We ran r²SCAN+D3(BJ) on orthorhombic At3 Br1 Hf4 N4 (Fmm2) and found that its volume is 24.2 Å³ per atom.